Task: estimate the HSE06 on r2SCAN geometries result for O on C's site at the Si core of the Frank partial of vacancy type in SiC (P63mc) (4H polytype, Burgers vector 1/4[0001], line along ⟨11-20⟩, fault plane (0001), lowest core structure found, one defect per 12.3 Å of line) (remark: the same calculation in r2SCAN missed its lab check in Si).
Answer: defect–dislocation binding energy at midgap EF, q = 0 at the core and q = +2 in the bulk, positive for attraction 1.49 eV, Eb to the dislocation (q = +2, Eb > 0 attractive) 0.78 eV, Eb to the dislocation (q = +1, Eb > 0 attractive) 1.90 eV and Eb to the dislocation (q = 0, Eb > 0 attractive) 2.80 eV

Task: estimate the HSE06 on r2SCAN geometries result for selenium on the arsenic sublattice at the As-core Lomer dislocation in GaAs (F-43m) (Burgers vector 1/2⟨110⟩, line along ⟨110⟩, glide plane (001), core structure: 5/7 ring, one defect per 16.0 Å of line) (remark: the same calculation in r2SCAN missed its lab check in Si; may be much too strong, as the cell's other dislocations add to the shear; includes the potential of a charged line, which depends on the cell; the crystal between the cell's cores is strongly sheared).
Answer: Eb to the dislocation (q = +1, Eb > 0 attractive) 0.04 eV

Q: What does r²SCAN give for V substituting for Si at the vacancy-type Frank partial dislocation in Si (Fd-3m) (Burgers vector 1/3⟨111⟩, line along ⟨110⟩, fault plane (111), core structure: 5/7 ring, with every atom fourfold, one defect per 15.4 Å of line) (remark: this method missed its lab check)?
A: The segregation energy to the dislocation with EF at VBM + 0.15 eV, sign chosen so that positive means attraction is 2.11 eV and the segregation energy to the dislocation with EF at VBM + 0.54 eV, sign chosen so that positive means attraction is 1.72 eV.

Task: estimate the r²SCAN result for Be-on-In substitution at the P-core perfect 60° dislocation of InP (F-43m) (Burgers vector 1/2⟨110⟩, line along ⟨110⟩, glide plane (111), core structure: glide set, with a 5/7 ring and a single period, one defect per 16.7 Å of line) (remark: this method missed its lab check in Si; includes the potential of a charged line, which depends on the cell).
Answer: segregation energy to the dislocation with EF at VBM + 0.53 eV, sign chosen so that positive means attraction 0.71 eV and segregation energy to the dislocation with EF at VBM + 0.89 eV, sign chosen so that positive means attraction 0.21 eV